Computed values

monoclinic F4 In1 Sb1 (space group #14) by r2SCAN+rVV10 => ⟨q_Bader⟩(In) 0.93 e, ⟨q_Bader⟩(Sb) 2.22 e, ⟨q_Bader⟩(F) -0.79 e
hexagonal C2 P1 Zr3 (space group #194) by r²SCAN => ⟨q_Bader⟩(Zr) 1.91 e, ⟨q_Bader⟩(C) -2.09 e, ⟨q_Bader⟩(P) -1.54 e